DFT results

crystal, space group, case, functional, remark, result
Ga₂TeS, #166, -, GGA-PBEsol, -, density of states within about 0.2 eV of the Fermi level 0.409 states/eV per atom; mean Fermi velocity 8.671 10⁵ m/s
δ′-dititanium nitride, -, -, GGA-PBE, -, density of states within about 0.2 eV of the Fermi level 0.427 states/eV per atom
CoAl₃, #221, +2.4% strain applied along the [111] axis, WC, -, density of states within about 0.2 eV of the Fermi level 0.382 states/eV per atom
CsCl-type LuAu, -, -, revPBE+D3(BJ)+SOC, -, density of states within about 0.2 eV of the Fermi level 0.495 states/eV per atom; mean Fermi velocity 6.763 10⁵ m/s
NbMoAl6, P4/mmm, at 16 GPa, optB86b-vdW, -, density of states within about 0.2 eV of the Fermi level 0.434 states/eV per atom
Sn₂SiC, #187, -, LDA, -, density of states within about 0.2 eV of the Fermi level 0.400 states/eV per atom; mean Fermi velocity 3.770 10⁵ m/s
HfTi3Si4, Pm, "-4.5% uniaxial strain along [100], other dimensions held", WC, -, density of states within about 0.2 eV of the Fermi level 0.259 states/eV per atom
Cu2CoSnS4, I-42m, -, GGA-PBEsol, not the ground state, density of states within about 0.2 eV of the Fermi level 0.470 states/eV per atom; spin polarisation near the Fermi level -43.00 %; largest spin moment on one atom 1.844 μB
CoIn₃, #194, -, WC, doubtful, density of states within about 0.2 eV of the Fermi level 0.760 states/eV per atom
1T-molybdenum ditelluride, -, -, rev-vdW-DF2, -, density of states within about 0.2 eV of the Fermi level 0.397 states/eV per atom
MgZn₂, #15, -, revTPSS, -, density of states within about 0.2 eV of the Fermi level 0.260 states/eV per atom
PdCuNiSn, F-43m, at 7.5 GPa, vdW-DF, -, density of states within about 0.2 eV of the Fermi level 0.540 states/eV per atom; mean Fermi velocity 6.552 10⁵ m/s